The reaction Si-O + H2 → Si-H + H-O of one molecule with one Si-O bond in amorphous SiO2 of low density (at one 1.61 Å bond picked as typical, with the attacked Si bonded to 4 O, and the leaving O to 2 Si at an angle of 125° to the bond) was studied in r2SCAN on r2SCAN+rVV10 geometries (remark: barely checked against measurements; the glass is a bond-switching model; probably about 0.2 eV too low, to judge by coupled cluster on molecules; leaves out any barrier to the bond's final parting), where its transition-state energy (relative to the free gas and the empty glass) equals 2.69 eV and its activation barrier (from the molecule's lowest state beside the bond) equals 2.64 eV.